DFT results

r2SCAN+SOC gives the (010) face of IrSi [P21/c] (15.9 Å slab) an electronic density of states near the Fermi level (within about 0.2 eV) of 0.238 states/eV per atom.

r²SCAN predicts that the (10-10) face of La3FeAl3Si2 [P-62m] (18.3 Å slab) has an electronic density of states near the Fermi level (within about 0.2 eV) of 0.441 states/eV per atom.

BEEF-vdW predicts that a (010) surface slab of LaRu2B2 (with a thickness of about 9 Å) has an electronic density of states near the Fermi level (within about 0.2 eV) of 0.595 states/eV per atom.

r²SCAN predicts that the (001) face of BaPt4B4 [I4/m] (3.5 Å slab) has an electronic density of states near the Fermi level (within about 0.2 eV) of 0.281 states/eV per atom.

r2SCAN+SOC gives the (100) face of Ti2Pt2Pd [P4/mbm] (7.3 Å slab) an electronic density of states near the Fermi level (within about 0.2 eV) of 0.956 states/eV per atom.

SOGGA predicts that the (10-10) face of Sr2CaAg3 [P-3m1] (13.9 Å slab) has an electronic density of states near the Fermi level (within about 0.2 eV) of 0.797 states/eV per atom.

DFT-LDA predicts that a two-dimensional crystal of VSnS4 [Pmn21] (1L) has an electronic density of states near the Fermi level (within about 0.2 eV) of 0.420 states/eV per atom, a spin polarization near the Fermi level of 70.96 % and a largest local magnetic moment (spin contribution) of 0.968 μB.

GAM predicts that AgZn4 [I4/mmm] has an electronic density of states near the Fermi level (within about 0.2 eV) of 0.249 states/eV per atom.

rVV10 gives a two-dimensional crystal of TaWS3Se [Pm] (thickness of 2 layers) an electronic density of states near the Fermi level (within about 0.2 eV) of 0.420 states/eV per atom.

GGA-PBEsol predicts that the (001) face of TaRu2 [I41/amd] (6.0 Å slab) has an electronic density of states near the Fermi level (within about 0.2 eV) of 1.028 states/eV per atom.

HSE predicts that the (010) face of VMoAs4 [Cm] (4.9 Å slab) has an electronic density of states near the Fermi level (within about 0.2 eV) of 0.380 states/eV per atom.

GGA-PBEsol gives the (10-10) face of NbMnAs [P-62m] (16.7 Å slab) (remark: not the ground state; doubtful) an electronic density of states near the Fermi level (within about 0.2 eV) of 0.737 states/eV per atom, a spin polarization near the Fermi level of -10.39 % and a largest local magnetic moment (spin contribution) of 2.932 μB.

DFT-LDA predicts that the (0001) face of Ni3Au2In2 [R-3m] (20.0 Å slab) has an electronic density of states near the Fermi level (within about 0.2 eV) of 0.546 states/eV per atom.

GGA-PBEsol predicts that a (100) surface slab of Rh2CoSe6 (≈9-Å-thick layer with the outermost Se substituted by Te, indices in the ordered crystal's lattice basis) (remark: doubtful: the average over energy may be far from the value at the Fermi level itself, and can even change the other way) has an electronic density of states near the Fermi level (within about 0.2 eV) of 0.639 states/eV per atom.

r2SCAN+rVV10 gives the (100) face of MgRh2Ni [I-4m2] (7.5 Å slab) an electronic density of states near the Fermi level (within about 0.2 eV) of 1.152 states/eV per atom.

r²SCAN predicts that the (10-10) surface of Sc3Ir2In3 [P-62m] (12.8 Å film) (remark: doubtful) has an electronic density of states near the Fermi level (within about 0.2 eV) of 0.617 states/eV per atom.

vdW-DF2 predicts that the (001) surface of RuGeSi [P4/nmm] (16.1 Å film) has an electronic density of states near the Fermi level (within about 0.2 eV) of 0.393 states/eV per atom.

MS1 predicts that the (100) face of Sc2Si3 [Fdd2] (4.5 Å slab) has an electronic density of states near the Fermi level (within about 0.2 eV) of 0.625 states/eV per atom.

MS0 predicts that CaPdMnGe2 [I-4m2] has an electronic density of states near the Fermi level (within about 0.2 eV) of 0.414 states/eV per atom, a spin polarization near the Fermi level of 20.25 % and a largest local magnetic moment (spin contribution) of 3.776 μB.

DFT-LDA predicts that WAg [Cmme] has an electronic density of states near the Fermi level (within about 0.2 eV) of 0.514 states/eV per atom and a ⟨vF⟩ of 5.521 10⁵ m/s.

HSE gives a sheet of SnMoSe3Te [Pm] (2 layers) an electronic density of states near the Fermi level (within about 0.2 eV) of 0.203 states/eV per atom.

GGA-PBEsol predicts that Pd3Au4Cu [C2/m] has an electronic density of states near the Fermi level (within about 0.2 eV) of 0.425 states/eV per atom, a G_VRH of 43.02 GPa, a polycrystalline Young's modulus (Hill) of 119.8 GPa, a νH of 0.392, a longitudinal sound velocity vl (polycrystalline) of 3.921 km/s and a polycrystalline shear wave velocity of 1.650 km/s.

HSEsol gives a (11-20) surface slab of Ca2LaAg2Ge2 (≈11-Å-thick layer with the outermost Ag substituted by Cu, indices in the ordered crystal's lattice basis) an electronic density of states near the Fermi level (within about 0.2 eV) of 0.353 states/eV per atom.

r²SCAN predicts that Sc4TiIr5 [P4/mmm] (remark: doubtful) has an electronic density of states near the Fermi level (within about 0.2 eV) of 0.405 states/eV per atom.